{"formula": "Rh(111) whose terrace holds 1.0 Br atoms per nm²", "case": "etch step *RhBr2 + *Br → RhBr3(g) (the Rh is an adatom, and takes Br from the terrace), 0.99 nm² surface cell", "xc": "r2SCAN+rVV10", "remark": "r2SCAN+rVV10's magnetism here may be an artefact", "r(Rh-Br) at the TS, bond formed [angstrom]": 2.74, "length of the shortest of 3 scissile Rh-Br bonds in the transition-state geometry [angstrom]": 2.49, "Rh–Br separation at the saddle point (longest of 3 bonds broken in the reaction) [angstrom]": 3.70, "ω_imag at the TS, lower bound on its absolute value [cm^-1]": 37}